crystal, space group, case, functional, remark, result
LaAgZn2, "Fm-3m, No. 225", "neutral Zn vacancy, 32-atom supercell, referenced to the pure elements", DFT-r2SCAN, doubtful, formation energy 0.5 eV
MgZrAuAg, "F-43m, No. 216", "Ta replacing Zr, substitution level 1/8", DFT-PBEsol, -, density of states within about 0.4 eV of the Fermi level 0.449 states/eV per atom
Nb2CuC, "P6_3/mmc, No. 194", -, PET-OMat-S (machine-learned potential), -, volume 14 Å³ per atom
gold oxychloride, "R-3, No. 148", "P replacing O, substitution level 1/12", DFT-r2SCAN, -, substitution energy 0.9 eV
Hf3VCo4Si4, Pm, -, SevenNet-0 (machine-learned potential), -, bulk modulus 195 GPa
Rb2KAt3, P-3m1, "(11-20) surface, 5.2 Å film", rev-vdW-DF2, -, ionization energy 5.3 eV
ScGa2N3, "Cmc2_1, No. 36", "(110) face, film thickness 9.7 Å", DFT-HSE06, -, surface energy 1.5 J/m²
La3CoAl3Sn2, "P31m, No. 157", "neutral Al vacancy, supercell of 27 atoms", mBEEF, -, density of states within about 0.4 eV of the Fermi level 0.494 states/eV per atom
Ni10AlGaAs2, I4/mmm, -, MACE-MPA-0 (machine-learned potential), -, bulk modulus 166 GPa
Ga2Al3O8, "C2/m, No. 12", "(100) face, film thickness 13.5 Å", OFR2, -, work function 6.7 eV
InGaAsSb, "P-4m2, No. 115", "Sn replacing As (next to 4 Ga), substitution level 1/8", PET-OMAD-S (machine-learned potential), -, substitution energy 0.8 eV
YPd2Ge2, I4/mmm, -, r2SCAN+SOC, -, formation energy -0.8 eV per atom
LaGaN2, "P3_121, No. 152", -, DFT-HSE06, -, volume 15 Å³ per atom
YFeGe, "I4/mmm, No. 139", "Pb replacing Ge, substitution level 1/10", DFT (LDA), -, density of states within about 0.4 eV of the Fermi level 0.751 states/eV per atom; net spin moment of the cell 0.020 μB; largest spin moment on one atom 0.003 μB
Zr2TiN, "P6_3/mmc, No. 194", "(11-20) face, film thickness 4.8 Å", DFT-PBEsol, -, surface energy 2.1 J/m²
Hf6GaBi2, "P-62m, No. 189", "(10-10) face, film thickness 13.1 Å", DFT-PBEsol, -, surface energy 1.5 J/m²
Ru3Pt5, P4/mmm, "(110) surface, 3.8 Å film", DFT-HSE06, -, theoretical band gap 0.0 eV
Ag2TeS, "Cmc2_1, No. 36", "(110) face, film thickness 12.2 Å", optB86b-vdW, doubtful: it includes the strain energy of another functional's geometry, surface energy 0.5 J/m²
PbSn2HgTe4, "Pmmm, No. 47", -, LAK, -, density of states within about 0.4 eV of the Fermi level 0.261 states/eV per atom
AgAl6, "I4/mmm, No. 139", "neutral Al vacancy (site 1 of 3), supercell of 35 atoms, under silver-rich conditions", DFT (LDA), -, formation energy 0.6 eV
manganese dioxide, -, "(001)-oriented film, roughly 10 Å in thickness, outermost O sites occupied by Se", DFT-PBEsol, -, work function 5.3 eV
arsenic trioxide, -, atomically thin sheet, TASK, -, electron affinity 1.2 eV
rhombohedral bismuth selenide, "R-3m, No. 166", "Ta replacing Bi, substitution level 1/14", MACE-MPA-0 (machine-learned potential), doubtful: it includes the strain energy of another functional's geometry, substitution energy -0.2 eV
Sc3Zr3MnSb2, "P-62m, No. 189", "Re replacing Mn, 16.7% Re-doped", DFT-r2SCAN, -, lattice constant a 7.707 Å; lattice constant c 3.949 Å; mean distance from the doped site to its 6 nearest neighbours 2.666 Å; change in volume per atom -0.017 %
FeCo4Ni8, "C2/m, No. 12", "(001) face, film thickness 10.1 Å", DFT-HSE06, -, work function 4.0 eV
TaV2Fe3, P4/mmm, -, DFT-PBEsol, -, density of states within about 0.4 eV of the Fermi level 1.065 states/eV per atom
Cd3S2Se, Fdd2, "(010) surface, 18.8 Å film", DFT-HSE06, -, theoretical smallest direct gap 2.143 eV
CdZn3S4, "Cm, No. 8", "(010) face, film thickness 5.8 Å", DFT-HSE06, -, electron affinity 3.3 eV
Cd6SeTe5, R3, -, DFT (LDA), -, theoretical widest gap near the Fermi level 0.329 eV; theoretical gap between filled and empty levels 0.329 eV
Sr4Pt2Cu6PbAs7, Cm, far pair, MACE-MPA-0 (machine-learned potential), "doubtful: the cells may differ in a second way, such as a distortion that only some of them made, so their differences needn't come from the stated change", interaction energy of the pair (negative for attraction) -0.050 eV
Sc7P3, "P6_3mc, No. 186", "Nb replacing Sc (site 1 of 3), substitution level 1/28", DFT-HSE06, -, substitution energy 0.0 eV
TbAu2Si2, "I4/mmm, No. 139", "neutral Si antisite on the Au site, supercell of 25 atoms", DFT-PBEsol, -, density of states within about 0.4 eV of the Fermi level 1.379 states/eV per atom; spin polarisation near the Fermi level -81.33 %; net spin moment of the cell 28.64 μB; largest spin moment on one atom 5.763 μB